Simulation summary

DFT-LDA predicts that antipolar o-ZrO₂ (Pbca) (stress-free) has a smallest pseudocubic lattice constant of 4.986 angstrom, a median of the three pseudocubic lattice parameters of 5.031 angstrom and a pseudocubic long-axis length of 5.211 angstrom. DFT (PBEsol) gives Ge-doped antipolar orthorhombic Pbca ZrO₂ with 6.25% of the cation sites occupied by Ge (stress-free, one quasi-random Zr30Ge2O64 cell) (remark: not checked against measurements) a smallest pseudocubic lattice constant of 5.016 angstrom, a median of the three pseudocubic lattice parameters of 5.057 angstrom and a pseudocubic long-axis length of 5.218 angstrom. r²SCAN+rVV10 gives the P21/c monoclinic phase of ZrO₂ with La dopants on 6.25% of cation sites and Nb co-dopants on 6.25% (clamped to the polar phase's (001) plane at 0% biaxial strain, in its own lowest orientation, one quasi-random Zr28La2Nb2O64 cell) (remark: not checked against measurements) a smallest pseudocubic lattice constant of 5.097 angstrom, a median of the three pseudocubic lattice parameters of 5.287 angstrom and a pseudocubic long-axis length of 5.293 angstrom. HSE06 hybrid DFT predicts that tetragonal (P42/nmc) Hf₀.₅Zr₀.₅O₂ doped with Si on 6.25% of the cation sites, plus uncompensated vacancies on 3.12% of the O sites (stress-free, one quasi-random Hf15Zr15Si2O62 cell) (remark: not checked against measurements; the tetragonal cell is distorted, and is tetragonal only on average) has a smallest pseudocubic lattice constant of 5.057 angstrom, a median of the three pseudocubic lattice parameters of 5.066 angstrom and a pseudocubic long-axis length of 5.193 angstrom. DFT (PBEsol) gives Ca-doped monoclinic Hf₀.₅Zr₀.₅O₂ (P21/c) with Ca on 6.25% of cation sites and charge-compensating vacancies on 3.12% of O sites (clamped to the polar phase's (111) plane at 0% biaxial strain, in its own lowest orientation, one quasi-random Hf15Zr15Ca2O62 cell) (remark: not checked against measurements; the monoclinic phase is strongly distorted) a smallest pseudocubic lattice constant of 5.089 angstrom, a median of the three pseudocubic lattice parameters of 5.173 angstrom and a pseudocubic long-axis length of 5.390 angstrom. r2SCAN meta-GGA gives Zn-doped antipolar orthorhombic Pbca ZrO₂ with 9.38% Zn on the cation sites and 4.69% charge-compensating O vacancies on the O sites (stress-free, one quasi-random Zr29Zn3O61 cell) (remark: not checked against measurements) a smallest pseudocubic lattice constant of 5.062 angstrom, a median of the three pseudocubic lattice parameters of 5.116 angstrom and a pseudocubic long-axis length of 5.217 angstrom. DFT (PBEsol) predicts that monoclinic (P21/c) Hf0.5Zr0.5O2 with Gd on 12.5% of the cation sites and Ta on 12.5% of the cation sites (stress-free, one quasi-random Hf12Zr12Gd4Ta4O64 cell) (remark: not checked against measurements) has a smallest pseudocubic lattice constant of 5.133 angstrom, a median of the three pseudocubic lattice parameters of 5.228 angstrom and a pseudocubic long-axis length of 5.295 angstrom. DFT (PBEsol) gives Mg-doped monoclinic Hf₀.₅Zr₀.₅O₂ (P21/c) with Mg on 6.25% of cation sites and charge-compensating vacancies on 3.12% of O sites (clamped to the polar phase's (001) plane at -2% biaxial strain, in its own lowest orientation, one quasi-random Hf15Zr15Mg2O62 cell) (remark: not checked against measurements) a smallest pseudocubic lattice constant of 4.939 angstrom, a median of the three pseudocubic lattice parameters of 5.110 angstrom and a pseudocubic long-axis length of 5.363 angstrom. DFT (PBEsol) gives Ca-doped tetragonal (P42/nmc) Hf₀.₅Zr₀.₅O₂ with Ca on 3.12% of cation sites and compensating vacancies on 1.56% of O sites (clamped to the polar phase's (001) plane at -3% biaxial strain, in its own lowest orientation, one quasi-random Zr16Hf15CaO63 cell) (remark: not checked against measurements) a smallest pseudocubic lattice constant of 4.888 angstrom, a median of the three pseudocubic lattice parameters of 5.088 angstrom and a pseudocubic long-axis length of 5.213 angstrom. DFT (PBEsol) predicts that monoclinic (P21/c) ZrO2 with Gd on 12.5% of the cation sites and compensating vacancies on 3.12% of the O sites (clamped to the polar phase's (001) plane at 0% biaxial strain, in its own lowest orientation, one quasi-random Zr28Gd4O62 cell) (remark: not checked against measurements) has a smallest pseudocubic lattice constant of 5.099 angstrom, a median of the three pseudocubic lattice parameters of 5.279 angstrom and a pseudocubic long-axis length of 5.327 angstrom. HSE06 hybrid DFT predicts that vacancy-compensated P21/c HfO₂ with 6.25 cation% Sr and 3.12% of the O sites empty (dopants filling adjacent cation layers in sequence, layer normal along c of the polar phase) (stress-free, Hf30Sr2O62 cell) (remark: not checked against measurements) has a smallest pseudocubic lattice constant of 5.168 angstrom, a median of the three pseudocubic lattice parameters of 5.192 angstrom and a pseudocubic long-axis length of 5.309 angstrom. DFT-LDA gives the P21/c monoclinic phase of HfO₂ with Sn dopants occupying 6.25% of cation sites (clamped to the polar phase's (111) plane at +2% biaxial strain, in its own lowest orientation, one quasi-random Hf30Sn2O64 cell) (remark: not checked against measurements) a smallest pseudocubic lattice constant of 4.889 angstrom, a median of the three pseudocubic lattice parameters of 5.049 angstrom and a pseudocubic long-axis length of 5.259 angstrom. DFT-LDA predicts that the P21/c monoclinic phase of HfO₂ with Ce dopants occupying 6.25% of cation sites (clamped to the polar phase's (001) plane at -2% biaxial strain, in its own lowest orientation, one quasi-random Hf30Ce2O64 cell) (remark: not checked against measurements) has a smallest pseudocubic lattice constant of 4.906 angstrom, a median of the three pseudocubic lattice parameters of 5.096 angstrom and a pseudocubic long-axis length of 5.324 angstrom. r2SCAN meta-GGA predicts that Sr-doped antipolar orthorhombic Pbca Hf₀.₅Zr₀.₅O₂ with 6.25% Sr on the cation sites and 3.12% charge-compensating O vacancies on the O sites (stress-free, one quasi-random Hf15Zr15Sr2O62 cell) (remark: not checked against measurements) has a smallest pseudocubic lattice constant of 5.031 angstrom, a median of the three pseudocubic lattice parameters of 5.131 angstrom and a pseudocubic long-axis length of 5.278 angstrom. DFT (PBEsol) gives La-doped monoclinic ZrO₂ (P21/c) with La on 6.25% of cation sites and charge-compensating vacancies on 1.56% of O sites (clamped to the polar phase's (111) plane at -3% biaxial strain, in its own lowest orientation, one quasi-random Zr30La2O63 cell) (remark: not checked against measurements) a smallest pseudocubic lattice constant of 5.108 angstrom, a median of the three pseudocubic lattice parameters of 5.157 angstrom and a pseudocubic long-axis length of 5.315 angstrom. HSE06 hybrid DFT predicts that ZrO₂, tetragonal, S.G. P42/nmc, cation sites 6.25% La and 6.25% Nb (stress-free, one quasi-random Zr28La2Nb2O64 cell) (remark: not checked against measurements) has a smallest pseudocubic lattice constant of 5.106 angstrom, a median of the three pseudocubic lattice parameters of 5.121 angstrom and a pseudocubic long-axis length of 5.238 angstrom. DFT (PBEsol) predicts that the P21/c monoclinic phase of Hf₀.₅Zr₀.₅O₂ with Ti dopants occupying 25% of cation sites (stress-free, one quasi-random Hf12Zr12Ti8O64 cell) (remark: not checked against measurements) has a smallest pseudocubic lattice constant of 5.034 angstrom, a median of the three pseudocubic lattice parameters of 5.120 angstrom and a pseudocubic long-axis length of 5.239 angstrom. DFT (PBEsol) predicts that monoclinic (P21/c) HfO2 with In on 3.12% of the cation sites and Nb on 3.12% of the cation sites (stress-free, one quasi-random Hf30InNbO64 cell) (remark: not checked against measurements) has a smallest pseudocubic lattice constant of 5.096 angstrom, a median of the three pseudocubic lattice parameters of 5.174 angstrom and a pseudocubic long-axis length of 5.273 angstrom. DFT-LDA gives monoclinic (P21/c) ZrO2 with Ge on 6.25% of the cation sites (clamped to the polar phase's (001) plane at +2% biaxial strain, in its own lowest orientation, one quasi-random Zr30Ge2O64 cell) (remark: not checked against measurements) a smallest pseudocubic lattice constant of 5.073 angstrom, a median of the three pseudocubic lattice parameters of 5.098 angstrom and a pseudocubic long-axis length of 5.333 angstrom. DFT (PBEsol) predicts that tetragonal (P42/nmc) Hf0.5Zr0.5O2 with Mg on 3.12% of the cation sites and compensating vacancies on 1.56% of the O sites (clamped to the polar phase's (111) plane at +2% biaxial strain, in its own lowest orientation, one quasi-random Zr16Hf15MgO63 cell) (remark: not checked against measurements; the tetragonal cell is distorted, and is tetragonal only on average) has a smallest pseudocubic lattice constant of 5.070 angstrom, a median of the three pseudocubic lattice parameters of 5.108 angstrom and a pseudocubic long-axis length of 5.196 angstrom. r2SCAN meta-GGA predicts that Pb-doped orthorhombic Pbcn HfO₂ with 6.25% of cation sites doped and charge-compensating O vacancies on 3.12% of O sites (stress-free, one quasi-random Hf30Pb2O62 cell) (remark: not checked against measurements) has a smallest pseudocubic lattice constant of 4.938 angstrom, a median of the three pseudocubic lattice parameters of 5.230 angstrom and a pseudocubic long-axis length of 5.708 angstrom. HSE06 hybrid DFT predicts that monoclinic (P21/c) HfO2 with Y on 6.25% of the cation sites and Nb on 6.25% of the cation sites (stress-free, one quasi-random Hf28Y2Nb2O64 cell) (remark: not checked against measurements) has a smallest pseudocubic lattice constant of 5.135 angstrom, a median of the three pseudocubic lattice parameters of 5.181 angstrom and a pseudocubic long-axis length of 5.312 angstrom. DFT (PBEsol) predicts that the P21/c monoclinic phase of Hf₀.₅Zr₀.₅O₂ with Ce dopants occupying 12.5% of cation sites (stress-free, one quasi-random Hf14Zr14Ce4O64 cell) has a smallest pseudocubic lattice constant of 5.178 angstrom, a median of the three pseudocubic lattice parameters of 5.222 angstrom and a pseudocubic long-axis length of 5.343 angstrom. HSE06 hybrid DFT gives monoclinic (P21/c) Hf0.5Zr0.5O2 with Gd on 12.5% of the cation sites, Ge on 6.25% of the cation sites and compensating vacancies on 3.12% of the O sites (stress-free, one quasi-random Hf13Zr13Gd4Ge2O62 cell) (remark: not checked against measurements) a smallest pseudocubic lattice constant of 5.180 angstrom, a median of the three pseudocubic lattice parameters of 5.200 angstrom and a pseudocubic long-axis length of 5.346 angstrom.